With r2SCAN+rVV10, we obtain for LiNH3I (Cmc21, no. 36) a modulus of elasticity in shear of 5.9 GPa, a tensile modulus of 15.4 GPa, a negative ratio of transverse to axial strain of 0.31, a density ρ of 2.65 g cm⁻³, a bulk modulus (K) of 13.7 GPa and an elastic anisotropy index Aᵁ of 0.29.
With r2SCAN+rVV10, we obtain for C4H8Br2CuN2O4 (C2/c, no. 15) a modulus of elasticity in shear of 10.8 GPa, a tensile modulus of 27.8 GPa, a negative ratio of transverse to axial strain of 0.29, a density ρ of 2.66 g cm⁻³, a bulk modulus (K) of 21.8 GPa and an elastic anisotropy index Aᵁ of 0.92.
With r²SCAN, we obtain for Al15Ga4AuLa5 (I4mm, no. 107) a modulus of elasticity in shear of 35.5 GPa, a tensile modulus of 92.5 GPa, a negative ratio of transverse to axial strain of 0.30, a density ρ of 5.05 g cm⁻³, a bulk modulus (K) of 78.5 GPa and an elastic anisotropy index Aᵁ of 0.31.
With r²SCAN, we obtain for Mn3Te4 (C2/m, no. 12) a modulus of elasticity in shear of 16.3 GPa, a tensile modulus of 43.8 GPa, a negative ratio of transverse to axial strain of 0.34, a density ρ of 6.09 g cm⁻³, a bulk modulus (K) of 46.0 GPa and an elastic anisotropy index Aᵁ of 0.24.
With r²SCAN, we obtain for ordered Ba0.5Sr0.5Ir (Amm2, no. 38) a modulus of elasticity in shear of 21.9 GPa, a tensile modulus of 58.2 GPa, a negative ratio of transverse to axial strain of 0.33, a density ρ of 8.57 g cm⁻³, a bulk modulus (K) of 52.2 GPa and an elastic anisotropy index Aᵁ of 1.8.
With r²SCAN, we obtain for Ag5PdLa6 (Cmmm, no. 65) a modulus of elasticity in shear of 16.0 GPa, a tensile modulus of 43.9 GPa, a negative ratio of transverse to axial strain of 0.37, a density ρ of 7.51 g cm⁻³, a bulk modulus (K) of 57.0 GPa and an elastic anisotropy index Aᵁ of 0.07.
Calculations on Sn2InMnSe5 (Cmc21, no. 36) with r2SCAN+rVV10 yield a modulus of elasticity in shear of 12.6 GPa, a tensile modulus of 32.1 GPa, a negative ratio of transverse to axial strain of 0.28, a density ρ of 5.60 g cm⁻³, a bulk modulus (K) of 20.9 GPa and an elastic anisotropy index Aᵁ of 0.86.
With r2SCAN+rVV10, we obtain for C32H30CoN2O10 (P-1, no. 2) a modulus of elasticity in shear of 5.8 GPa, a tensile modulus of 15.8 GPa, a negative ratio of transverse to axial strain of 0.35, a density ρ of 1.56 g cm⁻³, a bulk modulus (K) of 13.7 GPa and an elastic anisotropy index Aᵁ of 3.8.
Calculations on Cr4CuO12 (C2, no. 5) with r2SCAN+U yield a modulus of elasticity in shear of 17.6 GPa, a tensile modulus of 45.1 GPa, a negative ratio of transverse to axial strain of 0.28, a density ρ of 3.30 g cm⁻³, a bulk modulus (K) of 33.1 GPa and an elastic anisotropy index Aᵁ of 0.68.
With r²SCAN, we obtain for Pt4PdNi5 (P4/mmm, no. 123) a modulus of elasticity in shear of 94.5 GPa, a tensile modulus of 248 GPa, a negative ratio of transverse to axial strain of 0.31, a density ρ of 15 g cm⁻³, a bulk modulus (K) of 222 GPa and an elastic anisotropy index Aᵁ of 0.60.
Calculations on GaBaAsO (P63mc, no. 186) with r²SCAN yield a modulus of elasticity in shear of 31.7 GPa, a tensile modulus of 80.5 GPa, a negative ratio of transverse to axial strain of 0.27, a density ρ of 5.37 g cm⁻³, a bulk modulus (K) of 58.1 GPa and an elastic anisotropy index Aᵁ of 0.04.
Calculations on Ba2LaCu2NbO8 (I4/mcm) with r²SCAN yield a modulus of elasticity in shear of 73.8 GPa, a tensile modulus of 187 GPa, a negative ratio of transverse to axial strain of 0.27, a density ρ of 6.67 g cm⁻³, a bulk modulus (K) of 130 GPa and an elastic anisotropy index Aᵁ of 0.37.